{"compound": "Cs2MgTiBr6", "space_group": "P-3m1", "method": "SCAN", "remark": "doubtful: the cell and its end members may not have kept one structure", "energy of mixing ΔE_mix (reference states: CsTiBr3 and CsMgBr3, both in space group P63/mmc) [meV/atom]": 15.56}